Simulation summary

With DFT (r2SCAN), we obtain for VIrSi (F-43m) a mean electron effective mass of 0.38 electron masses. Calculations on Al2In3NAs4 (#8) with DFT (r2SCAN) yield a formation energy of -0.41 eV per atom. Calculations on Ba8Ge2AsP (#139) with PBEsol+D3(BJ) (remark: doubtful: it includes the strain energy of another functional's geometry) yield a formation energy of -0.67 eV per atom. Calculations on MgZnTe2 (#160) (ε_biax = -0.75% in the (0001) plane) with DD-r²SCANH yield a calculated band gap of 2.67 eV. Calculations on TaPd2 (#139) with N12 yield a calculated band gap of 0.00 eV. With HSEsol+SOC, we obtain for TaNbPt2Pd8 (#12) (+1.5% [100] uniaxial strain) a density of states within about 0.4 eV of the Fermi level of 0.422 states/eV per atom. Calculations on VHgBr4 (C2/m) with TASK (remark: not the ground state) yield a calculated band gap of 0.74 eV. Calculations on YAuS2 (#10) with DFT (r2SCAN) yield a formation energy of -1.44 eV per atom.